Calculated properties

Au2SCl2 (space group P-1) / r2SCAN+rVV10 / calculated energy band gap: 0.24 eV
ZnSb4(NH3)6S7 (space group P-1) / hybrid DFT (HSE06) / calculated energy band gap: 2.51 eV
HgSnBi2 (space group I-42d) / r2SCAN+rVV10 / calculated energy band gap: 0.00 eV
osmium diselenide (space group C2/m) / hybrid DFT (HSE06) / calculated energy band gap: 1.15 eV
Li4NCl (space group R-3m) / hybrid DFT (HSE06) / calculated energy band gap: 2.84 eV
MgCo2Ge (space group Fm-3m) / DFT (r2SCAN) / calculated energy band gap: 0.00 eV
PuPbTlBr6 (space group P-31c) / hybrid DFT (HSE06) / calculated energy band gap: 3.16 eV
CrMgON (space group P4/mmm) / hybrid DFT (HSE06) / calculated energy band gap: 1.03 eV
SrCoS2O8 (space group R-3) / hybrid DFT (HSE06) / calculated energy band gap: 5.05 eV
V3BaO8 (space group P-1) / hybrid DFT (HSE06) / calculated energy band gap: 2.66 eV
Cu2Ba2O3 (space group C2/m) / hybrid DFT (HSE06) / calculated energy band gap: 3.53 eV
AsS2 (space group P-1) / GW (G0W0 from r2SCAN) / calculated energy band gap: 2.42 eV
zinc(II) oxide (space group I4cm) / DFT (r2SCAN) / calculated energy band gap: 1.37 eV; vs measured: ZnO (phase not stated): band gap 3.25 eV (host of activated phosphor)
Pb2O(SeO4) (space group C2/m) / hybrid DFT (HSE06) / calculated energy band gap: 3.67 eV
C2H7MnO8P (space group P21/c) / hybrid DFT (HSE06) / calculated energy band gap: 5.45 eV
K2BeGeSe4 (space group I-4) / hybrid DFT (HSE06) / calculated energy band gap: 2.86 eV
Ca2C (space group P4/mmm) / hybrid DFT (HSE06) / calculated energy band gap: 0.00 eV
PrHI2 (space group R3m) / hybrid DFT (HSE06) (remark: 4f levels left out) / calculated energy band gap: 3.65 eV
RhCa2SrO6 (space group P21/c) / DFT (r2SCAN) / calculated energy band gap: 0.71 eV
Ac2Ba2S5 (space group Cmce) / hybrid DFT (HSE06) / calculated energy band gap: 3.04 eV
C12H10Cl2N2Zn (space group P-1) / r2SCAN+rVV10 / calculated energy band gap: 2.19 eV
Co(CH4N2S)2(SCN)2 (space group P-1) / r2SCAN+rVV10 / calculated energy band gap: 1.37 eV
ordered ZrTe0.5Se0.5 (space group P4mm) / hybrid DFT (HSE06) / calculated energy band gap: 0.00 eV
N2H3I3 (space group P21/m) / hybrid DFT (HSE06) / calculated energy band gap: 1.42 eV